Na4PbO4 (P-1) | r2SCAN+rVV10 | energy of formation -1.5 eV/atom
3R-Lu2CCl2 | HSE06+D3 | energy of formation -1.8 eV/atom
SbAs (R3m) | DFT-LDA | energy of formation 0.0 eV/atom
alpha-PbO2-type titanium dioxide | r2SCAN meta-GGA | energy of formation -3.3 eV/atom; vs expt.: TiO2 (phase not stated): formation enthalpy = -944.7 kJ/mol (298 K)
Lu-Cu-Ag compound Lu2Cu2Ag (P4/mbm, No. 127) | r2SCAN meta-GGA | energy of formation -0.3 eV/atom
Cu2BeGeS4 (Pmn21, No. 31), nonmagnetic calculation | r2SCANh | energy of formation -0.6 eV/atom
lanthanum palladium selenide (La5PdSe4) (I4/m, No. 87) | r2SCAN meta-GGA | energy of formation -1.9 eV/atom
MgSnO3 (magnesium metastannate) (Cmcm, No. 63) | r2SCAN+rVV10 | energy of formation -2.2 eV/atom
PrNi2Sb2 (P4/nmm) | r2SCAN meta-GGA | energy of formation -0.7 eV/atom
YCoSn (Pnma) | r2SCAN meta-GGA | energy of formation -0.5 eV/atom
Ag2Ga2Se3S (C2, No. 5) | r2SCANh | energy of formation -0.6 eV/atom
calcium scandium gallium oxide (CaScGaO4) (R3m, No. 160) | r2SCAN meta-GGA | energy of formation -2.9 eV/atom
hexagonal Al4SiC4 | r2SCAN meta-GGA | energy of formation -0.1 eV/atom
NaCl-type yttrium phosphide | r2SCAN+rVV10 | energy of formation -1.9 eV/atom; vs expt.: formation enthalpy = -73.7 kcal/mol, or -1.6 eV/atom (NaCl type)
yttrium nickel rhodium boride (YNiRh2B) (P4/mmm, No. 123) | r2SCAN meta-GGA | energy of formation -0.7 eV/atom
BaIrO3 (barium iridate) (Cmcm, No. 63) | r2SCAN meta-GGA | energy of formation -1.8 eV/atom
Hf8Zr7WO32 (P1) | r2SCAN meta-GGA | energy of formation -3.6 eV/atom
indium aluminum arsenide (InAl3As4) (P-43m, No. 215) | HSE06 hybrid DFT | energy of formation -0.5 eV/atom
ZrSi2-type hafnium digermanide | r2SCAN meta-GGA | energy of formation -0.5 eV/atom
Sr24AlSb8O3(BO3)7 (P-6m2, No. 187) | r2SCANh | energy of formation -2.6 eV/atom
Sr-Ca-Au compound Sr8CaAu6 (R-3, No. 148), nonmagnetic calculation | r2SCAN meta-GGA | energy of formation -0.7 eV/atom
Zn(NH3)CO3 (Pna21, No. 33) | r2SCAN+rVV10 | energy of formation -1.1 eV/atom
Ca2InN (Cmcm) | r2SCAN meta-GGA | energy of formation -0.8 eV/atom
inverse perovskite Dy3InN | r2SCAN meta-GGA | energy of formation -1.2 eV/atom
Na2Sn2Ge2O7 (P-3, No. 147) | r2SCAN meta-GGA | energy of formation -1.8 eV/atom
Ti-V-Mo compound Ti3VMo (P21/m, No. 11), nonmagnetic calculation | r2SCAN meta-GGA | energy of formation 0.0 eV/atom
Sr(VO)2(PO4)2 (Fdd2, No. 43) | HSE06 hybrid DFT | energy of formation -2.7 eV/atom
Cu24Ta8TeSe31 (R3m) | r2SCANh | energy of formation -0.6 eV/atom
KFeMo2O8 (C2/c) | r2SCAN+U | energy of formation -2.0 eV/atom
Ga7Al8PbSb16 (P1) | HSEsol | energy of formation -0.2 eV/atom
praseodymium nickel germanide (PrNiGe) (I41md, No. 109) | r2SCAN meta-GGA | energy of formation -0.7 eV/atom
scandium hafnium boride (ScHf2B6) (P6/mmm, No. 191) | r2SCAN meta-GGA | energy of formation -1.0 eV/atom